{"formula": "an isolated pair of neutral Ca atoms", "case": "lowest electronic state found, spin-unrestricted", "xc": "scalar-relativistic r2SCAN", "⟨S²⟩(R = 0.2 Å)": 2.03, "⟨S²⟩(R = 0.25 Å)": 2.00, "⟨S²⟩(R = 0.3 Å)": 0.00, "⟨S²⟩(R = 0.35 Å)": 2.00, "⟨S²⟩(R = 0.4 Å)": 2.00, "⟨S²⟩(R = 0.45 Å)": 2.00}
{"formula": "two-atom system of uncharged S and Ar in free space", "case": "for the lowest-energy unrestricted determinant found", "xc": "scalar-relativistic r2SCAN", "⟨S²⟩(R = 1 Å)": 0.00, "⟨S²⟩(R = 1.1 Å)": 0.00, "⟨S²⟩(R = 1.2 Å)": 0.00, "⟨S²⟩(R = 1.3 Å)": 0.00, "⟨S²⟩(R = 1.4 Å)": 0.00, "⟨S²⟩(R = 1.5 Å)": 0.00}
{"formula": "two-atom system of uncharged Ni and Hf in free space", "case": "for the lowest-energy unrestricted determinant found", "xc": "scalar-relativistic r2SCAN", "⟨S²⟩(R = 0.7 Å)": 6.00, "⟨S²⟩(R = 0.8 Å)": 2.17, "⟨S²⟩(R = 0.9 Å)": 2.14, "⟨S²⟩(R = 1 Å)": 2.18, "⟨S²⟩(R = 1.1 Å)": 2.23, "⟨S²⟩(R = 1.2 Å)": 2.25}
{"formula": "two-atom system of uncharged Na and Si in free space", "case": "for the lowest-energy unrestricted determinant found", "xc": "scalar-relativistic r2SCAN", "⟨S²⟩(R = 2.4 Å)": 3.75}
{"formula": "two-atom system of uncharged Mg and Cs in free space", "case": "for the lowest-energy unrestricted determinant found", "xc": "scalar-relativistic r2SCAN", "⟨S²⟩(R = 3 Å)": 0.77, "⟨S²⟩(R = 3.25 Å)": 0.76, "⟨S²⟩(R = 3.5 Å)": 0.76, "⟨S²⟩(R = 3.75 Å)": 0.76}
{"formula": "two-atom system of uncharged Co and I in free space", "case": "for the lowest-energy unrestricted determinant found", "xc": "scalar-relativistic r2SCAN", "⟨S²⟩(R = 0.3 Å)": 0.00, "⟨S²⟩(R = 0.35 Å)": 1.00, "⟨S²⟩(R = 0.4 Å)": 2.01, "⟨S²⟩(R = 0.45 Å)": 0.00, "⟨S²⟩(R = 0.5 Å)": 0.00, "⟨S²⟩(R = 0.6 Å)": 0.00}
{"formula": "two-atom system of uncharged Be and Ir in free space", "case": "for the lowest-energy unrestricted determinant found", "xc": "scalar-relativistic r2SCAN", "⟨S²⟩(R = 1.6 Å)": 0.91}
{"formula": "an isolated pair of neutral Sr and Ta atoms", "case": "lowest electronic state found, spin-unrestricted", "xc": "scalar-relativistic r2SCAN", "⟨S²⟩(R = 0.8 Å)": 0.75, "⟨S²⟩(R = 0.9 Å)": 3.76, "⟨S²⟩(R = 1 Å)": 3.76, "⟨S²⟩(R = 1.1 Å)": 0.76, "⟨S²⟩(R = 1.2 Å)": 3.76, "⟨S²⟩(R = 1.3 Å)": 3.76}
{"formula": "two-atom system of uncharged P and Fe in free space", "case": "for the lowest-energy unrestricted determinant found", "xc": "scalar-relativistic r2SCAN", "⟨S²⟩(R = 0.2 Å)": 0.77, "⟨S²⟩(R = 0.25 Å)": 0.77, "⟨S²⟩(R = 0.3 Å)": 0.76, "⟨S²⟩(R = 0.35 Å)": 0.76, "⟨S²⟩(R = 0.4 Å)": 0.75, "⟨S²⟩(R = 0.45 Å)": 3.75}
{"formula": "two-atom system of uncharged Na and Sc in free space", "case": "for the lowest-energy unrestricted determinant found", "xc": "scalar-relativistic r2SCAN", "⟨S²⟩(R = 1.5 Å)": 2.02, "⟨S²⟩(R = 1.6 Å)": 2.04, "⟨S²⟩(R = 1.8 Å)": 2.07, "⟨S²⟩(R = 2 Å)": 2.10, "⟨S²⟩(R = 2.2 Å)": 2.13, "⟨S²⟩(R = 2.4 Å)": 2.15}
{"formula": "two-atom system of uncharged Zn and Tl in free space", "case": "for the lowest-energy unrestricted determinant found", "xc": "scalar-relativistic r2SCAN", "⟨S²⟩(R = 1.4 Å)": 3.76, "⟨S²⟩(R = 1.5 Å)": 0.76, "⟨S²⟩(R = 1.6 Å)": 0.76, "⟨S²⟩(R = 1.8 Å)": 0.76, "⟨S²⟩(R = 2 Å)": 0.76, "⟨S²⟩(R = 2.2 Å)": 0.76}
{"formula": "an isolated pair of neutral Ge and Sb atoms", "case": "lowest electronic state found, spin-unrestricted", "xc": "scalar-relativistic r2SCAN", "⟨S²⟩(R = 0.3 Å)": 0.75, "⟨S²⟩(R = 0.35 Å)": 0.75, "⟨S²⟩(R = 0.4 Å)": 3.76, "⟨S²⟩(R = 0.45 Å)": 3.76, "⟨S²⟩(R = 0.5 Å)": 3.75, "⟨S²⟩(R = 0.6 Å)": 1.29}
{"formula": "two-atom system of uncharged C and Ni in free space", "case": "for the lowest-energy unrestricted determinant found", "xc": "scalar-relativistic r2SCAN", "⟨S²⟩(R = 0.1 Å)": 2.01, "⟨S²⟩(R = 0.125 Å)": 2.02, "⟨S²⟩(R = 0.15 Å)": 2.03, "⟨S²⟩(R = 0.2 Å)": 2.04, "⟨S²⟩(R = 0.25 Å)": 2.05, "⟨S²⟩(R = 0.3 Å)": 2.04}
{"formula": "two-atom system of uncharged Se and Sn in free space", "case": "for the lowest-energy unrestricted determinant found", "xc": "scalar-relativistic r2SCAN", "⟨S²⟩(R = 1.3 Å)": 0.00, "⟨S²⟩(R = 1.4 Å)": 0.00, "⟨S²⟩(R = 1.5 Å)": 0.00, "⟨S²⟩(R = 1.6 Å)": 0.00, "⟨S²⟩(R = 1.8 Å)": 0.00, "⟨S²⟩(R = 2 Å)": 0.00}
{"formula": "two-atom system of uncharged H and Ru in free space", "case": "for the lowest-energy unrestricted determinant found", "xc": "scalar-relativistic r2SCAN", "⟨S²⟩(R = 0.6 Å)": 3.75, "⟨S²⟩(R = 0.7 Å)": 3.75, "⟨S²⟩(R = 0.8 Å)": 3.75, "⟨S²⟩(R = 0.9 Å)": 3.75, "⟨S²⟩(R = 1 Å)": 3.75, "⟨S²⟩(R = 1.1 Å)": 3.75}
{"formula": "an isolated pair of neutral Ca and Au atoms", "case": "lowest electronic state found, spin-unrestricted", "xc": "scalar-relativistic r2SCAN", "⟨S²⟩(R = 0.3 Å)": 0.75, "⟨S²⟩(R = 0.35 Å)": 0.75, "⟨S²⟩(R = 0.4 Å)": 0.75, "⟨S²⟩(R = 0.45 Å)": 0.76, "⟨S²⟩(R = 0.5 Å)": 3.76, "⟨S²⟩(R = 0.6 Å)": 3.75}
{"formula": "two-atom system of uncharged Ag and W in free space", "case": "for the lowest-energy unrestricted determinant found", "xc": "scalar-relativistic r2SCAN", "⟨S²⟩(R = 0.4 Å)": 1.78, "⟨S²⟩(R = 0.45 Å)": 3.76, "⟨S²⟩(R = 0.5 Å)": 3.76, "⟨S²⟩(R = 0.6 Å)": 8.76, "⟨S²⟩(R = 0.7 Å)": 4.08, "⟨S²⟩(R = 0.8 Å)": 3.78}
{"formula": "two-atom system of uncharged P and Cd in free space", "case": "for the lowest-energy unrestricted determinant found", "xc": "scalar-relativistic r2SCAN", "⟨S²⟩(R = 2 Å)": 0.76, "⟨S²⟩(R = 2.2 Å)": 3.76, "⟨S²⟩(R = 2.4 Å)": 3.76, "⟨S²⟩(R = 2.6 Å)": 3.77}
{"formula": "two-atom system of uncharged N and Nb in free space", "case": "for the lowest-energy unrestricted determinant found", "xc": "scalar-relativistic r2SCAN", "⟨S²⟩(R = 1 Å)": 1.00, "⟨S²⟩(R = 1.1 Å)": 2.00, "⟨S²⟩(R = 1.2 Å)": 2.01, "⟨S²⟩(R = 1.3 Å)": 2.01, "⟨S²⟩(R = 1.4 Å)": 2.01, "⟨S²⟩(R = 1.5 Å)": 2.01}
{"formula": "two-atom system of uncharged Mn and Tc in free space", "case": "for the lowest-energy unrestricted determinant found", "xc": "scalar-relativistic r2SCAN", "⟨S²⟩(R = 0.25 Å)": 0.00, "⟨S²⟩(R = 0.3 Å)": 0.00, "⟨S²⟩(R = 0.35 Å)": 0.00, "⟨S²⟩(R = 0.4 Å)": 0.00, "⟨S²⟩(R = 0.45 Å)": 0.00, "⟨S²⟩(R = 0.5 Å)": 2.01}
{"formula": "an isolated pair of neutral Mg and Mo atoms", "case": "lowest electronic state found, spin-unrestricted", "xc": "scalar-relativistic r2SCAN", "⟨S²⟩(R = 1.1 Å)": 2.04, "⟨S²⟩(R = 1.2 Å)": 2.13, "⟨S²⟩(R = 1.3 Å)": 2.17, "⟨S²⟩(R = 1.4 Å)": 2.23, "⟨S²⟩(R = 1.5 Å)": 2.29, "⟨S²⟩(R = 1.6 Å)": 6.19}
{"formula": "an isolated pair of neutral S and Ni atoms", "case": "lowest electronic state found, spin-unrestricted", "xc": "scalar-relativistic r2SCAN", "⟨S²⟩(R = 1.1 Å)": 2.01, "⟨S²⟩(R = 1.2 Å)": 2.01, "⟨S²⟩(R = 1.3 Å)": 2.01, "⟨S²⟩(R = 1.4 Å)": 2.01, "⟨S²⟩(R = 1.5 Å)": 2.01, "⟨S²⟩(R = 1.6 Å)": 2.01}
{"formula": "two-atom system of uncharged Be and Sc in free space", "case": "for the lowest-energy unrestricted determinant found", "xc": "scalar-relativistic r2SCAN", "⟨S²⟩(R = 1.3 Å)": 0.79, "⟨S²⟩(R = 1.4 Å)": 0.81, "⟨S²⟩(R = 1.5 Å)": 0.82, "⟨S²⟩(R = 1.6 Å)": 3.86, "⟨S²⟩(R = 1.8 Å)": 3.81, "⟨S²⟩(R = 2 Å)": 3.79}
{"formula": "two-atom system of uncharged Cr and Se in free space", "case": "for the lowest-energy unrestricted determinant found", "xc": "scalar-relativistic r2SCAN", "⟨S²⟩(R = 0.25 Å)": 2.01, "⟨S²⟩(R = 0.3 Å)": 2.00, "⟨S²⟩(R = 0.35 Å)": 0.00, "⟨S²⟩(R = 0.4 Å)": 0.00, "⟨S²⟩(R = 0.45 Å)": 0.00, "⟨S²⟩(R = 0.5 Å)": 0.00}